DFT results

biaxially strained H-covered Si(001)-(2×1), ε = −3.0%, reaction Si2H6(g) + H* → SiH3* + SiH4(g) (exchange with a surface group; the molecule's Si atom gives one of its own H atoms to the leaving group, and takes the surface's) at a surface Si atom, surface supercell of 2.22 nm²
functional: transition-state theory on ωB97M-V//r2SCAN+rVV10
remark: not checked against measurements
log10 of the rate of crossing the barrier in s⁻¹ (from the gas at 1 Torr, per free site, 400 °C): -8.6
log10 of the rate of crossing the barrier in s⁻¹ (from the gas at 1 Torr, per free site, 600 °C): -6.0
log10 of the rate of crossing the barrier in s⁻¹ (from the gas at 1 Torr, per free site, 800 °C): -4.3
log10 of the rate of crossing the barrier in s⁻¹ (from the gas at 1 Torr, per free site, 1000 °C): -3.1
log10 of the rate constant of crossing the barrier in s⁻¹ (from the adsorbed state, 400 °C): -0.9
log10 of the rate constant of crossing the barrier in s⁻¹ (from the adsorbed state, 600 °C): 2.2

GaN(0001)-(2×2)-Ga_ad, clean surface, reaction H2O(g) → OH* + H* (dissociative adsorption; OH goes to the Ga rest atom and H to the Ga adatom) at an adatom and the nearest rest atom (bare Ga and bare Ga), surface supercell of 1.05 nm²
functional: transition-state theory on rev-vdW-DF2//r2SCAN+rVV10
remark: r2SCAN+rVV10 missed its lab check on barriers
log10 of the rate of crossing the barrier in s⁻¹ (from the gas at 1 Torr, per free site, 900 °C): 4.8
log10 of the rate of crossing the barrier in s⁻¹ (from the gas at 1 Torr, per free site, 1100 °C): 4.5
log10 of the rate constant of crossing the barrier in s⁻¹ (from the adsorbed state, 700 °C): 10.4
log10 of the rate constant of crossing the barrier in s⁻¹ (from the adsorbed state, 900 °C): 10.8
log10 of the rate constant of crossing the barrier in s⁻¹ (from the adsorbed state, 1100 °C): 11.1

Si(001)-(2×1):H, reaction SiHCl3(g) + H* → SiHCl2* + HCl(g) (exchange with a surface group; the two bonds swap partners) at a surface Ge atom next to Ge, surface supercell of 2.36 nm²
functional: transition-state theory on ωB97M-V//r2SCAN+rVV10
remark: not checked against measurements
log10 of the rate of crossing the barrier in s⁻¹ (from the gas at 1 Torr, per free site, 400 °C): -10.3
log10 of the rate of crossing the barrier in s⁻¹ (from the gas at 1 Torr, per free site, 600 °C): -7.4
log10 of the rate of crossing the barrier in s⁻¹ (from the gas at 1 Torr, per free site, 800 °C): -5.5
log10 of the rate of crossing the barrier in s⁻¹ (from the gas at 1 Torr, per free site, 1000 °C): -4.2
log10 of the rate constant of crossing the barrier in s⁻¹ (from the adsorbed state, 400 °C): -1.9
log10 of the rate constant of crossing the barrier in s⁻¹ (from the adsorbed state, 600 °C): 1.5

amorphous SiO2 with 4.1 F per nm², etch step (*O)2SiF2 + CHF3(g) → (*O)SiF3 + *OCHF2 (CHF3 breaking the Si-O back bond), at the Si that starts bonded to F at 1.56, F at 1.58, O at 1.60 and O at 1.61 Å, whose 1.61 Å bond breaks, 1.45 nm² cell
functional: transition-state theory on RPBE//r2SCAN+rVV10
remark: r2SCAN+rVV10 missed its lab check on barriers; one patch of a glass that a learned potential made; one site of one small amorphous model; the surface is metastable, as it has a lower form
log10 of the rate of crossing the barrier in s⁻¹ (from the gas at 1 Torr, per free site, 25 °C): -48.3
log10 of the rate of crossing the barrier in s⁻¹ (from the gas at 1 Torr, per free site, 250 °C): -26.9
log10 of the rate of crossing the barrier in s⁻¹ (from the gas at 1 Torr, per free site, 600 °C): -15.3